{"formula": "GaN", "sg": "P63mc", "case": "ordered alloy with Si on 1 of 8 Ga sites, wurtzite structure, neutral Ga7SiN8 cell of symmetry P3m1", "xc": "r²SCAN", "remark": "good to about 1 Å³", "volume change per Si atom relative to the pure host [Å^3]": -1.1}
{"formula": "Ge", "sg": "Fd-3m", "case": "ordered alloy with Si on 1 of 8 Ge sites, neutral Ge7Si cell of symmetry P-43m", "xc": "r²SCAN", "remark": "good to about 1 Å³", "volume change per Si atom relative to the pure host [Å^3]": -3.4}